| formula | space group | system | method | remark | result |
|---|---|---|---|---|---|
| RhGa4Al | I4/mcm, tetragonal | - | HSE06 | - | density of electronic states g(E) within roughly 0.4 eV on either side of the Fermi level 0.296 states/eV per atom; isotropic shear modulus μ (Hill approximation) 32.33 GPa; isotropic Young's modulus in the Voigt–Reuss–Hill (VRH) scheme 87.59 GPa; elastic modulus C11 148.9 GPa; elastic modulus C12 49.65 GPa; elastic modulus C13 81.34 GPa |
| SrLaRu2Si2 | P4mm, tetragonal | - | HSE06 | - | density of electronic states g(E) within roughly 0.4 eV on either side of the Fermi level 0.487 states/eV per atom |
| SrScPt2In | I-4m2, tetragonal | C_i[0], 25-atom simulation cell | r²SCAN+SOC | - | density of electronic states g(E) within roughly 0.4 eV on either side of the Fermi level 0.509 states/eV per atom |
| Mg5HfAu6 | P-1, triclinic | Hf_Mg[0] (site 1 of 3), 24-atom simulation cell | BEEF-vdW | - | density of electronic states g(E) within roughly 0.4 eV on either side of the Fermi level 0.453 states/eV per atom |
| Ta7WC4 | Pm, monoclinic | Mo_Ta (site 5 of 7), site fraction 1/14 | PBEsol | - | density of electronic states g(E) within roughly 0.4 eV on either side of the Fermi level 0.342 states/eV per atom |
| SrIn4Ga3 | P4/mmm, tetragonal | Al_Ga (5-fold site), site fraction 1/12 | r²SCAN+SOC | - | density of electronic states g(E) within roughly 0.4 eV on either side of the Fermi level 0.312 states/eV per atom |
| Ti2Zn3Al3 | Pmmm, orthorhombic | V_Al[0] (site 2 of 3), 32-atom simulation cell | AM05 | doubtful: the average over energy may be far from the value at the Fermi level itself, and can even change the other way | density of electronic states g(E) within roughly 0.4 eV on either side of the Fermi level 0.453 states/eV per atom |
| Y6PbGeC2 | Fm-3m, cubic | - | HSE06 | - | density of electronic states g(E) within roughly 0.4 eV on either side of the Fermi level 0.380 states/eV per atom |
| Ti4C2SbP | P-6m2, hexagonal | Sb_P[0], 32-atom simulation cell | MS-PBEl | - | density of electronic states g(E) within roughly 0.4 eV on either side of the Fermi level 0.490 states/eV per atom |
| γ2-Mn5Al8 | R3m, rhombohedral | Cr_Al (next to 9 Al and 3 Mn), site fraction 1/16 | HSE06 | - | density of electronic states g(E) within roughly 0.4 eV on either side of the Fermi level 0.406 states/eV per atom; degree of spin polarisation around EF -29.24 %; M_tot per cell 38.48 Bohr magnetons; largest atomic spin magnetic moment 4.026 Bohr magnetons |
| IrCoCu2Al6 | P3m1 | neutral Cu-on-Co antisite, 40-atom cell | PBEsol | - | density of electronic states g(E) within roughly 0.4 eV on either side of the Fermi level 0.246 states/eV per atom |
| 1T-VSe2 | P-3m1 | Al substituting for V, 1 in 9 | HSE06+D3(BJ) | - | density of electronic states g(E) within roughly 0.4 eV on either side of the Fermi level 0.280 states/eV per atom; degree of spin polarisation around EF 46.92 %; M_tot per cell 8.17 Bohr magnetons; largest atomic spin magnetic moment 1.694 Bohr magnetons |
| FeNiTe | - | Co_Fe in a sheet, site fraction 1/8 | PBEsol | - | density of electronic states g(E) within roughly 0.4 eV on either side of the Fermi level 0.765 states/eV per atom; degree of spin polarisation around EF -19.22 %; M_tot per cell 18.65 Bohr magnetons; largest atomic spin magnetic moment 2.410 Bohr magnetons |
| PuAl3 | R-3m, rhombohedral | In_Al (site 1 of 2), 11.1% In doping | vdW-DF-cx | not the ground state | density of electronic states g(E) within roughly 0.4 eV on either side of the Fermi level 1.703 states/eV per atom; degree of spin polarisation around EF 73.05 %; M_tot per cell 16.11 Bohr magnetons; largest atomic spin magnetic moment 5.064 Bohr magnetons |
| Pd5CuSn2 | Pbam, orthorhombic | V_Pd[0] (site 1 of 3), 32-atom simulation cell | r2SCAN | - | density of electronic states g(E) within roughly 0.4 eV on either side of the Fermi level 0.360 states/eV per atom |
| TaIrAl | P-62m, hexagonal | Ni_Ir (next to 6 Al, 2 Ir and 3 Ta), site fraction 1/9 | HSE06 | - | density of electronic states g(E) within roughly 0.4 eV on either side of the Fermi level 0.327 states/eV per atom |
| Ti4N | Pm-3m, cubic | F_N, 12.5% F doping | PBEsol | - | density of electronic states g(E) within roughly 0.4 eV on either side of the Fermi level 0.958 states/eV per atom |
| Ba3SrAu4 | Im-3m, cubic | - | HSE12s | - | density of electronic states g(E) within roughly 0.4 eV on either side of the Fermi level 0.681 states/eV per atom |
| Y2MnIr4Si3 | P-4m2 | neutral Ir vacancy (site 1 of 3), 30-atom cell | BEEF-vdW | not the ground state | density of electronic states g(E) within roughly 0.4 eV on either side of the Fermi level 0.617 states/eV per atom; degree of spin polarisation around EF -5.26 %; M_tot per cell 9.634 Bohr magnetons; largest atomic spin magnetic moment 3.263 Bohr magnetons |
| PdAg | P-6m2 | neutral Ag-on-Pd antisite, 36-atom cell | TM | - | density of electronic states g(E) within roughly 0.4 eV on either side of the Fermi level 0.484 states/eV per atom |
| Au7Ag3 | C2/m, monoclinic | - | HSE06 | - | density of electronic states g(E) within roughly 0.4 eV on either side of the Fermi level 0.226 states/eV per atom |
| Ca5Ag2Cd | Fmmm, orthorhombic | - | optB88-vdW | - | density of electronic states g(E) within roughly 0.4 eV on either side of the Fermi level 0.730 states/eV per atom |
| MoPtNi2 | I4/mmm, tetragonal | V_Mo[0], 32-atom simulation cell | SOGGA | - | density of electronic states g(E) within roughly 0.4 eV on either side of the Fermi level 0.863 states/eV per atom |
| La6YAl | P4/mmm | neutral Al vacancy, 32-atom cell | vdW-DF2 | - | density of electronic states g(E) within roughly 0.4 eV on either side of the Fermi level 1.566 states/eV per atom |
| ζ-Fe2N-type W2C | - | - | optB88-vdW | - | density of electronic states g(E) within roughly 0.4 eV on either side of the Fermi level 0.504 states/eV per atom |
| TiSnSe4 | P-1 | In substituting for Sn, 1 in 4 | rVV10 | - | density of electronic states g(E) within roughly 0.4 eV on either side of the Fermi level 0.481 states/eV per atom |
| Sr3PtAlIn2Sn2 | Amm2 | - | HSE06 | - | density of electronic states g(E) within roughly 0.4 eV on either side of the Fermi level 0.354 states/eV per atom |
| CaNb2Ru3 | P4/mmm, tetragonal | Mn_Ru (14-fold site), site fraction 1/12 | HSE12s | - | density of electronic states g(E) within roughly 0.4 eV on either side of the Fermi level 0.241 states/eV per atom |
| ZrNbMn4 | P-3m1, trigonal | - | PBEsol | - | density of electronic states g(E) within roughly 0.4 eV on either side of the Fermi level 1.413 states/eV per atom; degree of spin polarisation around EF 2.08 %; isotropic shear modulus μ (Hill approximation) 57.93 GPa; isotropic Young's modulus in the Voigt–Reuss–Hill (VRH) scheme 160.0 GPa; elastic modulus C11 300.5 GPa; elastic modulus C12 201.9 GPa |
| PuH3 | P-3m1, trigonal | - | r2SCAN | - | density of electronic states g(E) within roughly 0.4 eV on either side of the Fermi level 0.273 states/eV per atom; largest atomic spin magnetic moment 4.907 Bohr magnetons |
| HfCoAl | P31m | Ru substituting for Co (9-fold site), 1 in 9 | AM05 | - | density of electronic states g(E) within roughly 0.4 eV on either side of the Fermi level 0.711 states/eV per atom |
| TiW2NbSe8 | P-6m2 | - | GFN1-xTB (tight binding) | doubtful: it relaxed to a cell whose proportions differ from the given one's by over 8% | density of electronic states g(E) within roughly 0.4 eV on either side of the Fermi level 0.560 states/eV per atom |